Simulation summary

We ran r2SCAN + a Boltzmann size-effect model on Rh<sub>2</sub>P (space group Fm-3m) ((001) top surface, current along [110], single crystal with fully diffuse surfaces) (remark: not checked against measurements; its bulk resistivity comes from a calculation that missed its lab check) and found that its resistivity at 295 K for a film thickness of 5 nm is 13.6 micro-ohm cm, its resistivity at 295 K for a film thickness of 10 nm is 8.96 micro-ohm cm and its resistivity at 295 K for a film thickness of 20 nm is 6.41 micro-ohm cm.

When the isolated neutral As–Re diatomic system (lowest electronic state found, head-on collision, by centre-of-mass energy) is calculated with scalar-relativistic MP2 (remark: not checked against measurements; lacks spin-orbit coupling, which matters here), the distance of closest approach at 1 eV is 1.805 Å, the distance of closest approach at 3 eV is 1.732 Å, the distance of closest approach at 10 eV is 1.597 Å, the distance of closest approach at 30 eV is 1.407 Å, the distance of closest approach at 100 eV is 1.142 Å and the distance of closest approach at 300 eV is 0.903 Å.

When a wurtzite-phase Al<sub>0.67</sub>Sc<sub>0.33</sub>N(0001) layer between two platinum (111) contacts held at the same potential (8 cation planes thick, ordered alloy with zigzag chains of the rarer cation, fcc Pt strained to fit the film, abrupt single-domain model, with 1/3 N removed and 1/3 O added for each outermost cation at its top interface, polarized toward the top interface) is calculated with LDA on r2SCAN+rVV10 geometries (remark: not checked against measurements), the out-of-plane internal field E<sub>int</sub> in the film (positive if parallel to the polarization) is -1.8 MV/cm.

We ran DFT (PBEsol) on ZrO<sub>2</sub> in the tetragonal P42/nmc structure with Gd replacing 6.25% of the cations, charge-balanced by vacancies on 1.56% of the O sites (clamped to the polar phase's (001) plane at +1% biaxial strain, in its own lowest orientation, one quasi-random Zr30Gd2O63 cell) (remark: not checked against measurements; the tetragonal cell has distorted in this method) and found that its min(a<sub>pc</sub>, b<sub>pc</sub>, c<sub>pc</sub>) is 5.128 Å, its intermediate pseudocubic lattice constant is 5.188 Å and its length of the longest pseudocubic cell edge is 5.315 Å.

When gaseous Fe(dmbd)(CO)2⁺ (doublet, cation of: dicarbonyl(2,3-dimethylbutadiene)iron) is calculated with r2SCAN-D4//ωB97X-D3(BJ) (remark: a ground state's spin is unsure), the change in electronic energy from doublet to quartet is 0.60 eV.

We ran rev-vdW-DF2 on the reaction cyclo[CCCH2CH2CCHCH2CH2]* + O* → cyclo[CCCH2CH2CCCH2CH2]* + OH* on Ir(211) (remark: this method missed its lab check; a much lower path may exist) and found that its E<sub>a</sub> relative to separately adsorbed reactants is 2.12 eV.

We ran HISS on Cl interstitial in amorphous In-Ga-Zn-O (In:Ga:Zn = 10:1:1) (at a site where it rests at charge -1 as a chloride ion, with Cl bonded to In at 2.48 Å, In at 2.51 Å, Fermi level at the conduction band minimum, against ½Cl2) (remark: a learned potential made the glass; not checked against measurements; one site in one model; includes a lasting rearrangement of the glass) and found that its formation energy at charge -1 is -1.59 eV.

When the process e⁻ + SnCl<sub>3</sub>(OSiH<sub>3</sub>) → SnCl<sub>3</sub> + SiH<sub>3</sub>O⁻ (dissociative attachment, gas phase) is calculated with ωB97M-V//ωB97X-D3(BJ) (remark: not checked against measurements), the thermodynamic threshold (T = 0 K) is 0.60 eV.

We ran HSE06-D3//r2SCAN+rVV10 on C<sub>2</sub>H<sub>6</sub> on β-Si<sub>3</sub>N<sub>4</sub>(0001) with 6.0 F and 6.0 NH per nm² (coverage 0.67 per nm², intact) (remark: not checked against measurements) and found that its E<sub>ads</sub> (negative for stable adsorption) is -0.28 eV.

When the reaction Co(CH3)Cl* → CoCl* + CH3* on Co(0001) is calculated with harmonic transition-state theory on rev-vdW-DF2 (remark: this method missed its lab check on barriers), the log10 of the rate constant of the forward reaction in s⁻¹ at 200 °C is 8.3, the log10 of the rate constant of the forward reaction in s⁻¹ at 300 °C is 9.1, the log10 of the rate constant of the forward reaction in s⁻¹ at 400 °C is 9.7 and the log10 k<sub>b</sub> (s⁻¹ per site, unit coverages) at 300 °C is 8.9.

We ran RPBE on Al vacancy in ZrAl (space group Cmcm) (remark: the same calculation in r2SCAN missed its lab check on diffusion in compounds; a lower path may exist) and found that its migration barrier along b is 4.49 eV and its total diffusion barrier along the b axis including defect formation, at stoichiometry and 300 °C is 6.48 eV.

When a two-dimensional GeSe monolayer with the SnS-type lattice (at +2% strain along the zigzag axis with the other axis held, in a form with no polar shift, on the polar form's lattice) is calculated with DFT-LDA (remark: not checked against measurements), the energy relative to the polar phase is 30.23 meV per 4-atom cell.

We ran ωB97M-V//ωB97X-D3(BJ) on the gas-phase dissociative electron attachment e⁻ + Ru(allyl)Br(CO)3 → RuBr(CO)3⁻ + allyl (remark: not checked against measurements) and found that its thermodynamic threshold (T = 0 K) is -0.05 eV.

When an isolated pair of neutral Mg and Au atoms (lowest electronic state found, spin-unrestricted) is calculated with scalar-relativistic r2SCAN, the ⟨S²⟩(R = 2 Å) is 0.76 and the ⟨S²⟩(R = 2.2 Å) is 0.76.

When a Zn atom (bonded to 4 O; 3.01 Å from the defect) at an O vacancy holding one H (charge -1; as H on metal; the missing O was bonded to 2 In, 1 Ga and 1 Zn; nearest metals In at 1.9 Å, Ga at 1.9 Å, Zn at 2.0 Å, In at 2.7 Å and Ga at 3.6 Å) in amorphous InGaZnO<sub>4</sub> quenched at 270 K/ps is calculated with LAK on r2SCAN geometries (remark: such values missed their lab check; a learned potential made the glass; it may ionize in a larger cell; metals trap two of the electrons, and in HSE06 such forms are almost never as stable as charge +1), the C_Q (e²qQ/h) of ⁶⁷Zn is 24.3 MHz.

We ran ωB97M-V//ωB97X-D3(BJ) on the ionizing electron–SiCl<sub>3</sub>(O<sub>2</sub>CH) collision in the gas phase that yields the SiCl<sub>3</sub> cation, a neutral O<sub>2</sub>CH fragment and 2 free electrons (remark: not checked against measurements) and found that its thermodynamic threshold (T = 0 K) is 12.87 eV.

When an O atom (bonded to 3 Zn at 1.86 to 1.96 Å) in amorphous indium gallium zinc oxide with an atomic ratio of In:Ga:Zn = 3:1:2 (defect-free, quenched sample 7) is calculated with r2SCAN with semicore states (remark: such values missed their lab check; a learned potential made the glass), the ¹⁷O quadrupole coupling C_Q (eQV_zz/h) is 4.68 MHz.

When the isolated neutral Sr–Os diatomic system (lowest electronic state found, classical scattering by the repulsive part of the potential, by centre-of-mass energy) is calculated with scalar-relativistic MP2 (remark: not checked against measurements; far from CCSD(T), as second order isn't enough), the cross section for momentum transfer at an energy of 100 eV is 4.84 Å², the cross section for momentum transfer at an energy of 300 eV is 3.24 Å² and the cross section for momentum transfer at an energy of 1000 eV is 1.88 Å².

When YNi<sub>2</sub>Al<sub>3</sub> (space group P6/mmm) (r2SCAN structure) is calculated with LAK + Boltzmann transport with a constant mean free path (remark: not checked against measurements), the transverse orbital magnetoresistance Δρ/ρ at Bλ = 100 T nm (averaged over three axes) is 5.9 %, the transverse orbital magnetoresistance Δρ/ρ at Bλ = 1000 T nm (averaged over three axes) is 100 %, the orbital Δρ<sub>∥</sub>/ρ<sub>0</sub> averaged over three axes at Bℓ = 100 T·nm is 2.6 % and the orbital Δρ<sub>∥</sub>/ρ<sub>0</sub> averaged over three axes at Bℓ = 1000 T·nm is 30 %.

When the reaction CH3N(CH2)CH2* → CH3N(CH)CH2* + H* on Al-terminated RuAl(100) is calculated with optB88-vdW//rev-vdW-DF2 (remark: the same calculation in rev-vdW-DF2 missed its lab check), the intrinsic activation energy of the surface step, from the adsorbed reactant is 1.22 eV.

When randomly distributed Ni_Al substitutional defects in Ni<sub>2</sub>Al<sub>3</sub> (space group P-3m1) (12.0 per 100 lattice sites, or 20% of the Al sites) is calculated with DFT (PBEsol), the minimum interatomic distance r<sub>min</sub> for Al-Al pairs is 2.64 Å, the closest Al···Ni contact is 2.30 Å and the minimum interatomic distance r<sub>min</sub> for Ni-Ni pairs is 2.32 Å.

We ran rev-vdW-DF2 on the reaction CoCp(CO)2* → Co(cyclo[CCHCHCHCH])(CO)2* + H* on Al/Co-terminated CoAl(110) (remark: it probably has a faster way to split) and found that its d<sub>TS</sub>(C-H), breaking bond is 1.53 Å, its imaginary frequency of the transition state (magnitude, rigid slab) is 734 cm-1, its net adsorbate charge at the transition state from Bader analysis is -1.45 e and its ΔE<sub>ZPE</sub>‡ for the forward reaction is -0.24 eV.

When an In atom (bonded to 5 O; 2.42 Å from the defect) at an O vacancy (charge +2; the missing O was bonded to 3 In and 1 Ga; nearest metals In at 2.2 Å, Ga at 2.2 Å, In at 2.4 Å, In at 2.7 Å and Zn at 3.0 Å) in amorphous In-Ga-Zn oxide (In:Ga:Zn = 4:1:1) is calculated with HSE06 on r2SCAN geometries (remark: such values missed their lab check, which had only other elements; a learned potential made the glass; includes a lasting rearrangement of the glass), the quadrupole coupling constant C_Q of ¹¹⁵In is 325 MHz.

We ran HSE06 hybrid DFT on oxygen substituting for sulfur in a free-standing black-phosphorus-like puckered SnS monolayer (remark: depends on the cell's size; a lower bound, as the guest's own compounds aren't counted; not checked against measurements) and found that its formation energy at q = 0 under tin-rich conditions with O<sub>2</sub> gas as the oxygen source is -2.03 eV and its formation energy at q = 0 under sulfur-rich conditions with O<sub>2</sub> gas as the oxygen source is -1.21 eV.